Simulation summary

| crystal | symmetry | system | method | remark | result | experimental value |
|---|---|---|---|---|---|---|
| Zn5MgS5Se | No. 8 | neutral Zn vacancy (V_Zn) (site 1 of 5), 36-atom host supercell | DFT-PBEsol | doubtful | total spin moment m_s of the cell 0.328 μ_B; highest spin moment of any atom 0.065 μ_B | - |
| AlCoMn2 | No. 216 | Hg-for-Al substitution (Hg_Al), 1 out of 8 | PBEsol+DMFT | - | max. long-lived d moment (PM state) 3.288 μ_B; maximum short-time (τ = 0) d-shell moment 3.509 μ_B | - |
| Sc2LuYO6 | No. 146 | neutral native Sc interstitial (Sc_i), 40-atom host supercell | DFT-HSE06 | - | theoretical max. energy gap near E_F 4.778 eV; theoretical E_LUMO − E_HOMO 0.000 eV | - |
| Y6C2N | C2/m | neutral C-on-N antisite, 36-atom cell, from the pure elements | DFT-r2SCAN | - | E_f 2.39 eV | - |
| Mg2Ir5CoB2 | P4/mbm | neutral Ir vacancy (4-fold site), 40-atom cell | DFT-r2SCAN | - | near-Fermi-level density of states (DOS, window half-width ≈ 0.4 eV) 0.389 states/eV per atom; spin polarisation in the vicinity of the Fermi level -18.70 %; total spin moment m_s of the cell 10.3 μ_B; highest spin moment of any atom 2.188 μ_B | - |
| Cu3Au-type Ir3Ta | - | Sc-for-Ta substitution (Sc_Ta), 1 out of 8 | DFT-r2SCAN | doubtful | substitution energy -0.25 eV | - |
| Pd3Co5 | No. 139 | - | DFT-r2SCAN | - | near-Fermi-level density of states (DOS, window half-width ≈ 0.4 eV) 0.858 states/eV per atom; spin polarisation in the vicinity of the Fermi level -70.83 %; C11 366.4 GPa; C12 63.98 GPa; C13 147.4 GPa; C33 275.3 GPa | - |
| Nb2NaKO6 | No. 123 | - | DFT-r2SCAN | - | E_f -2.79 eV/atom | - |
| LaAuGa2 | R-3m | neutral La vacancy, 32-atom cell, from the pure elements | DFT-PBEsol | - | E_f 3.62 eV | - |
| La2S3(010) slab | No. 12 | d_slab = 12.6 Å | HISS | doubtful: it includes the strain energy of another functional's geometry | γ_surf 0.43 J m-2 | - |
| Sb6S3Se2Te4 | No. 8 | - | r2SCAN+rVV10 | doubtful: it includes the strain energy of another functional's geometry | E_f -0.20 eV/atom | - |
| Pt | - | - | vdW-DF2 | - | near-Fermi-level density of states (DOS, window half-width ≈ 0.4 eV) 1.764 states/eV per atom | - |
| RhCaSi(101) slab | No. 129 | d_slab = 14.0 Å | DFT (LDA) | - | vacuum work function 4.36 eV | - |
| Pd5Zn | P-62m | neutral Pd vacancy (next to 10 Pd and 2 Zn), 36-atom cell | DFT-HSE06 | - | near-Fermi-level density of states (DOS, window half-width ≈ 0.4 eV) 0.861 states/eV per atom | - |
| TiClI2 | No. 40 | neutral Ti vacancy (V_Ti), 32-atom host supercell | HSE06+D3(BJ) | doubtful: the run may have ended in a false, metastable or unconverged electronic or spin state | total spin moment m_s of the cell 0.000 μ_B; highest spin moment of any atom 0.843 μ_B | - |
| Ag2ZnCl4 | I-4 | neutral Ag-on-Zn antisite, 35-atom cell | DFT-HSE06 | - | theoretical max. energy gap near E_F 3.024 eV; theoretical E_LUMO − E_HOMO 0.469 eV; total spin moment m_s of the cell 1 μ_B; highest spin moment of any atom 0.264 μ_B | - |
| Nb2Ta3C2N3 | No. 156 | Ru-for-Ta substitution (Ru_Ta) (site 1 of 3), 1 out of 12 | DFT (LDA) | doubtful: it includes the strain energy of another functional's geometry | substitution energy 1.37 eV | - |
| ordered In0.5Al0.5S | No. 62 | - | r2SCAN+rVV10 | - | lattice parameter a 7.888 angstrom; lattice constant b 3.705 angstrom; unit-cell parameter c 13.00 angstrom | - |
| SrPdF6 | R-3m | (11-20) surface, 14.5 Å film | HISS | - | ionisation energy 11.29 eV | - |
| AlN(110) slab | No. 136 | d_slab = 9.4 Å | DFT-PBEsol | - | E_vac − E_CBM 3.47 eV | AlN (wurtzite, P63mc): electron affinity 1.9 eV (298 K) |
| Zn2AgCu3Si2S8 | No. 1 | - | PET-OMat-S+D3(BJ) (machine-learned potential) | - | v_t (polycrystal) 2.628 km/s; Debye temperature derived from elastic moduli 333.6 K | - |
| Lu8CNO6 | No. 225 | - | SOGGA | doubtful: it includes the strain energy of another functional's geometry | mixing energy relative to Lu4NO3 and Lu4CO3 in the Pm-3m structure -3.422 meV per atom | - |
| In3S4 | No. 141 | Fe-for-In substitution (Fe_In) (4-fold site), 1 out of 12 | r2SCAN+rVV10 | - | substitution energy -0.38 eV | - |
| Zn2Rh4HfSi | No. 123 | As-for-Si substitution (As_Si), 1 out of 4 | MACE-MPA-0 (machine-learned potential) | - | substitution energy 1.29 eV | - |